[DFT-LDA] MnNiSn [F-43m], Al substituting for Ni, 1 in 8 (remark: doubtful): D(E) averaged from about 0.4 eV below to about 0.4 eV above EF = 0.513 states/eV per atom
[BEEF-vdW] tetragonal MoGe2: D(E) averaged from about 0.4 eV below to about 0.4 eV above EF = 0.268 states/eV per atom
[r²SCAN] B2 CoAl, Zr atom occupying an Al lattice site, 1 in 16: D(E) averaged from about 0.4 eV below to about 0.4 eV above EF = 0.514 states/eV per atom
[vdW-DF-C09] TaN [P-62m]: D(E) averaged from about 0.4 eV below to about 0.4 eV above EF = 0.106 states/eV per atom
[r²SCAN] MgGa3 [I4/mmm]: D(E) averaged from about 0.4 eV below to about 0.4 eV above EF = 0.334 states/eV per atom
[vdW-DF2] HfFe2B2 [I4/mmm], neutral vacancy on the B sublattice, 40-atom cell: D(E) averaged from about 0.4 eV below to about 0.4 eV above EF = 0.630 states/eV per atom, spin polarization near the Fermi level = 6.91 %, net spin magnetization integrated over the cell = 0.921 μB, largest local spin magnetic moment μ_spin = 1.650 μB
[TM] Ru3Pt4NiAl4 [Cm], Cu atom occupying a Pt lattice site (next to 3 Al and 5 Ru), 1 in 12: D(E) averaged from about 0.4 eV below to about 0.4 eV above EF = 0.723 states/eV per atom
[HSE] Ti3Cu4Al [Pmm2], Zn atom occupying an Al lattice site, 1 in 4: D(E) averaged from about 0.4 eV below to about 0.4 eV above EF = 0.450 states/eV per atom
[r2SCAN+rVV10] BaLa4FeCu4O13 [P4/m], neutral vacancy on the La sublattice, 46-atom cell: D(E) averaged from about 0.4 eV below to about 0.4 eV above EF = 0.166 states/eV per atom, spin polarization near the Fermi level = 10.49 %, net spin magnetization integrated over the cell = 9.319 μB, largest local spin magnetic moment μ_spin = 3.468 μB
[r2SCAN+rVV10] ScCrW4 [Cm]: D(E) averaged from about 0.4 eV below to about 0.4 eV above EF = 0.705 states/eV per atom, mixing enthalpy with respect to C2/m ScCr5 and C2/m ScW5 = 2.359 meV atom⁻¹
[GGA-PBEsol] TiIr6Rh [Fm-3m]: D(E) averaged from about 0.4 eV below to about 0.4 eV above EF = 0.841 states/eV per atom
[SG4] La2Ir4Ge3Si [C222], Al atom occupying a Ge lattice site (4-fold site), 1 in 9: D(E) averaged from about 0.4 eV below to about 0.4 eV above EF = 0.546 states/eV per atom
[GGA-PBEsol] Co3GaAl2 [P4/mmm]: D(E) averaged from about 0.4 eV below to about 0.4 eV above EF = 0.544 states/eV per atom
[r²SCAN] Cu2CdGeSe2Te2 [Fmm2], Bi atom occupying a Te lattice site, 1 in 8: D(E) averaged from about 0.4 eV below to about 0.4 eV above EF = 0.182 states/eV per atom
[GGA-PBEsol] Zr3V2C5 [C2/m]: D(E) averaged from about 0.4 eV below to about 0.4 eV above EF = 0.397 states/eV per atom
[DFT-LDA] Co7Ni2Cu [P3m1]: D(E) averaged from about 0.4 eV below to about 0.4 eV above EF = 1.101 states/eV per atom, spin polarization near the Fermi level = -35.51 %, largest local spin magnetic moment μ_spin = 1.495 μB
[r²SCAN] Sc2Rh5B2Si [P4/mbm], Bi atom occupying a Si lattice site, 1 in 4: D(E) averaged from about 0.4 eV below to about 0.4 eV above EF = 0.249 states/eV per atom
[HSE] Ca4Co8Ga11Ge [Imm2]: D(E) averaged from about 0.4 eV below to about 0.4 eV above EF = 0.383 states/eV per atom
[r2SCAN+D3(BJ)-ATM] In5Ga2Sn4 [C2/m], neutral vacancy on the Sn sublattice (8-fold site), 33-atom cell: D(E) averaged from about 0.4 eV below to about 0.4 eV above EF = 0.443 states/eV per atom
[HSE12] Pd2AgSn4 [R-3m], Sb substituting for Sn (10-fold site), 1 in 16: D(E) averaged from about 0.4 eV below to about 0.4 eV above EF = 0.312 states/eV per atom
[DFT-LDA] VCr2AlB4 [Pmmm], neutral N interstitial defect, 32-atom cell: D(E) averaged from about 0.4 eV below to about 0.4 eV above EF = 0.363 states/eV per atom
[GGA-PBEsol] Sc4Ru2GaSn [R-3m], Pb atom occupying a Sn lattice site, 1 in 4: D(E) averaged from about 0.4 eV below to about 0.4 eV above EF = 0.518 states/eV per atom
[r²SCAN] Mg4LaY [F-43m], Ag atom occupying a Mg lattice site, 1 in 32: D(E) averaged from about 0.4 eV below to about 0.4 eV above EF = 0.912 states/eV per atom
[HSE] Zr2Pd4ZnAl [P-3m1], In atom occupying a Pd lattice site (next to 4 Pd, 3 Zn and 4 Zr), 1 in 16: D(E) averaged from about 0.4 eV below to about 0.4 eV above EF = 0.441 states/eV per atom